First-principles data

According to DFT-r2SCAN, a hydroxyl's O at interstitial H (charge +1) in amorphous Ga-Zn oxide (Ga:Zn = 1:2) (remark: such values missed their lab check; a learned potential made the glass; most sites include a lasting rearrangement of the glass) has an average absolute ¹⁷O quadrupole coupling constant C_Q for 27 sites of 5.73 MHz, a lower end of the range of ¹⁷O C_Q magnitudes across 27 sites of 4.13 MHz, a maximum magnitude of the ¹⁷O quadrupolar coupling constant C_Q over 27 sites of 7.26 MHz, a 1σ scatter of absolute ¹⁷O C_Q values over 27 sites of 0.88 MHz, a mean abs(C_Q) of ¹⁷O bonded to 1 Ga and 1 Zn (7 sites) of 6.20 MHz and a mean abs(C_Q) of ¹⁷O bonded to 1 Ga and 2 Zn (6 sites) of 5.07 MHz.
At the DFT-r2SCAN level, β-Ga2O3:Y (C2/m) with [Y] = 3.2×10²¹ cm⁻³ (8.33% of the Ga sites) (ordered neutral dopants, site coordinated by 6 O, undoped-host r2SCAN lattice) (remark: not checked against measurements) shows a mean Δa/a_0 (free cell) of 1.241 %, a lattice strain along a if the cell were freed of 1.148 %, a lattice strain along b if the cell were freed of 1.897 %, an out-of-plane strain normal to a and b after variable-cell relaxation of 0.678 %, a doping-induced linear strain coefficient β (ε = βN) of 3.91 Å3 and a computed strain-only band gap change ΔE_g on doping of -0.297 eV.
At the r2SCAN+rVV10//rev-vdW-DF2 level, solid Mg(C8H20N2)(hfac)2 (C8H20N2 has SMILES CCN(CC)CCN(C)C) (P21/c molecular crystal, primitive cell of 4 formula units, disorder represented by an ordered model) (remark: the same calculation in rev-vdW-DF2 missed its lab check on differences between like compounds; melting and decomposition are ignored) shows a vapour pressure at 25 °C expressed as log₁₀(p/Pa) of -5.1, a vapour pressure at 50 °C expressed as log₁₀(p/Pa) of -3.3, a vapour pressure at 100 °C expressed as log₁₀(p/Pa) of -0.4, a vapour pressure at 150 °C expressed as log₁₀(p/Pa) of 1.8 and a T_sub at a vapor pressure of 1 Torr of 431 K.
At the r2SCAN+rVV10 with HSE06 band edges level, interstitial Si in Mg3CdTe4 [P-43m] (an ordered alloy) (remark: a lower state may be missing; the guest may have taken a host atom's site; spin-orbit coupling matters here, and is left out; an unsure finite-size correction; the host's gap may be too narrow) shows a (4+/2+) transition level above the valence band of 0.30 eV and a (4+/2+) transition level below the conduction band of 2.45 eV.
According to PBEsol ΔSCF on r2SCAN+rVV10 geometries, an N atom (bonded to 2 C and Ta; one of 4 alike) of intact adsorbed Ta(NMe2)5 on clean (110)-oriented GaAs surface (coverage = 0.74/nm2) (remark: its lab check passed, but had no case like this) has a N 1s binding energy (referenced to the vacuum level of the adsorbate-free surface, calibrated to one measured line) of 403.00 eV.
According to PBEsol on r2SCAN geometries, La on Si's site in MoSi2 [I4/mmm] (remark: not checked against measurements; may not be converged with the cell's size) has a heat of solution of lanthanum (references: bulk La and bulk Si) of 4.76 eV.
According to r2SCAN-D4//ωB97X-D3(BJ), the gas-phase dissociative ionization e⁻ + MnCp(CO)(N2) → MnCp(CO)⁺ + N2 + 2 e⁻ (remark: not checked against measurements; a ground state's spin is unsure) has a thermodynamic threshold energy at 0 K of 7.22 eV.
According to ωB97M-V/SMD//B3LYP-D4, the cleavage of the Si–N bond of the silicon nitride cluster model SiF3-NHSiH3 by H3PO4 in aqueous solution (3 additional explicit water molecules, 1 M etchant, associative mechanism) (remark: this method missed its lab check) has an electronic energy of formation of the first intermediate (adduct) from the isolated reactants of -51.6 kJ/mol.
At the DFT-HSE06 level, substitutional La on the Bi site (La_Bi) in α-Bi2Se3 shows a minimum La–Se interatomic distance in charge state 0 of 2.96 Å and a displacement of La from the lattice site in charge state 0 of 0.01 Å.
At the CCSD(T)//ωB97X-D3(BJ) level, the gas-phase insertion Ta(CH3)3Cl2 + GeH2 → Ta(GeH2Cl)(CH3)3Cl (remark: the same calculation in ωB97M-V missed its lab check on transition metals' reaction enthalpies; the bond is only partly broken in the product) shows a reaction enthalpy ΔH_r (298 K) of -111.3 kJ/mol.
According to DFT-r2SCAN, the Zr-Al pair (Zr_La–Al_La) in hexagonal La2O3 [P-3m1, No. 164] (charge -1, C1 symmetry, local vibrational mode: the highest of 4 found about its light atoms, mainly a stretch of O-Al) (remark: its lab check passed, but had no case like this) has a ¹⁶O → ¹⁸O isotope shift of the harmonic frequency for an O atom 1.77 Å from the defect Al atom of -20.8 cm-1.
At the HSE06 on r2SCAN geometries level, heavily beryllium-doped BP (F-43m, 2.7×10²¹ dopant atoms/cm³ on 6.25% of the boron sites) (periodic dopants in the neutral charge state, lattice vectors of the r2SCAN-relaxed undoped host, spin-orbit effects omitted) (remark: not checked against measurements; the Fermi level is uncertain) shows an E_V − E_F of 0.526 eV and a height of the conduction-band minimum (CBM) above the Fermi energy of 2.302 eV.